DFT results

We ran r²SCAN+rVV10 on Ir5Ni3 (space group I-4m2) (biaxially strained by -1.6% in the (001) plane) and found that its calculated band gap is 0.00 eV.
We ran DFT (PBEsol) on LuSiNO2 (space group Imma) (in the unit cell of LuTiNO2) and found that its calculated band gap is 1.60 eV.
We ran r²SCAN+SOC on TaCo (space group P4/mmm) (remark: not the ground state) and found that its calculated band gap is 0.00 eV.
When Ga4TeS3 (space group Pm) (under +3.38% shear between [100] and [010]) is calculated with SCAN, the calculated band gap is 1.45 eV.
We ran DFT (PBEsol) on TaRhCoPt (space group Pmmm) (+0.5% uniaxial strain along [001]) and found that its calculated band gap is 0.00 eV.
We ran DFT (PBEsol) on a two-dimensional (2D) nanosheet of YTeCl and found that its calculated band gap is 1.58 eV.
We ran r²SCAN+D3(BJ) on C4Se6 (space group P21/c) (1 GPa) and found that its calculated band gap is 1.28 eV.
We ran hybrid DFT (HSE06) on La6Bi3PTe2 (space group C2/m) and found that its calculated band gap is 0.00 eV.
We ran DFT (r2SCAN) on Ba2Pt3CuSn4 (space group P-4m2) (uniaxial [001] strain of +1.5%) and found that its calculated band gap is 0.00 eV.
When ZnGa2SnO6 (space group R3) (uniaxial [11-20] strain of +1%) is calculated with DSH, the calculated band gap is 4.73 eV.
When Sr4TiGeO8 (space group Cmmm) is calculated with PBEsol+U, the calculated band gap is 3.22 eV.
We ran hybrid DFT (HSE06) on In3Ga2As3Sb2 (space group Imm2) and found that its calculated band gap is 0.20 eV.
We ran r²SCAN+SOC on Cd4BeSTe4 (space group R3m) and found that its calculated band gap is 0.66 eV.
We ran GW (G0W0 from HSE06) on Sn3Zr2SSe9 (space group P3m1) and found that its calculated band gap is 1.11 eV.
When CS14 (space group R-3m) is calculated with evGW0@r²SCAN, the calculated band gap is 4.62 eV.
We ran HSE12s on MgCd3O4 (space group Pmmm) (+1.5% biaxial strain in the (001) plane) and found that its calculated band gap is 1.58 eV.
We ran hybrid DFT (HSE06) on MgHg3S4 (space group R3m) (biaxially strained by +1.5% in the (11-20) plane) and found that its calculated band gap is 0.86 eV.
When HfPd (space group Pmma) is calculated with hybrid DFT (HSE06), the calculated band gap is 0.00 eV.
We ran PBE0 on SrPb2As2 (space group P-3m1) and found that its calculated band gap is 1.10 eV.
We ran hybrid DFT (HSE06) on W6AgSe8 (space group R-3) (in the unit cell of Cr6AgSe8) and found that its calculated band gap is 0.00 eV.
When Ge3Si4C3 (space group Cm) (+1.5% biaxial strain in the (100) plane, other dimensions held) is calculated with hybrid DFT (HSE06), the calculated band gap is 0.00 eV.
When Hg8Ag (space group I4/mmm) is calculated with DFT (r2SCAN), the calculated band gap is 0.00 eV.
We ran TPSS on CoCu3Al6 (space group P3m1) and found that its calculated band gap is 0.00 eV.
When SrMg2Sb2O8 (space group R-3) is calculated with B1WC, the calculated band gap is 3.50 eV.
We ran DFT (PBEsol) on Sc5PSe4 (space group I4/m) (+1.6% uniaxial strain along [100]) and found that its calculated band gap is 0.00 eV.
We ran hybrid DFT (HSE06) on Co2Al2Ge (space group P-3m1) and found that its calculated band gap is 0.00 eV.
We ran hybrid DFT (HSE06) on PbCdSnTe3 (space group Imm2) and found that its calculated band gap is 0.00 eV.
We ran r²SCAN-L on CaYIr2Ga (space group Imm2) and found that its calculated band gap is 0.00 eV.
When MoN (hexagonal, ordered, P63mc) at ambient pressure is measured, the band gap is 0 eV (a metal, no gap). We ran DFT (PBEsol) on δ3-MoN (15 GPa) and found that its calculated band gap is 0.00 eV.
We ran hybrid DFT (HSE06) on Cu3CaTe4 (space group P-43m) and found that its calculated band gap is 0.00 eV.
We ran TPSSh on Ca4SbS2Cl (space group I4/mmm) (in the unit cell of Ca4AsS2Cl) and found that its calculated band gap is 1.62 eV.
We ran DFT (r2SCAN) on K2CeAg2S4 (space group C2/m) (-1.5% uniaxial strain along [001]) and found that its calculated band gap is 0.53 eV.